{"formula": "hexagonal LaHBr2", "sg": "No. 194", "xc": "MACE-MPA-0+D3(BJ) (machine-learned potential)", "enthalpy of formation [eV per atom]": -1.88}
{"formula": "orthorhombic Al2In3P2As3", "sg": "No. 44", "xc": "r²SCAN", "enthalpy of formation [eV per atom]": -0.48}
{"formula": "monoclinic GaAl5P4As2", "sg": "No. 8", "xc": "HSE", "enthalpy of formation [eV per atom]": -0.66}
{"formula": "orthorhombic W9VNb2", "sg": "No. 71", "xc": "BLYP", "remark": "doubtful: it includes the strain energy of another functional's geometry", "enthalpy of formation [eV per atom]": -0.03}
{"formula": "VReMoO8", "sg": "P3m1", "xc": "rev-vdW-DF2", "enthalpy of formation [eV per atom]": -2.00}
{"formula": "triclinic BiIrSrBaO6", "sg": "No. 1", "xc": "HSE", "enthalpy of formation [eV per atom]": -1.69}
{"formula": "Au3Cu2", "sg": "I4/mmm", "xc": "GGA-PBEsol", "enthalpy of formation [eV per atom]": -0.05}
{"formula": "cubic InPtSr", "sg": "No. 198", "xc": "GGA-PBEsol", "enthalpy of formation [eV per atom]": -0.64}
{"formula": "Ti5Si", "sg": "Cmmm", "xc": "BEEF-vdW", "remark": "doubtful: it includes the strain energy of another functional's geometry", "enthalpy of formation [eV per atom]": -0.27}
{"formula": "tetragonal Tl2KCsSe4", "sg": "No. 97", "xc": "r²SCAN", "enthalpy of formation [eV per atom]": -0.80}
{"formula": "Ga4Al4N7As", "sg": "Cm", "xc": "SCAN", "remark": "doubtful: it includes the strain energy of another functional's geometry", "enthalpy of formation [eV per atom]": -0.85}
{"formula": "rhombohedral WMoBa3O9", "sg": "No. 161", "xc": "GGA-PBEsol", "enthalpy of formation [eV per atom]": -2.69}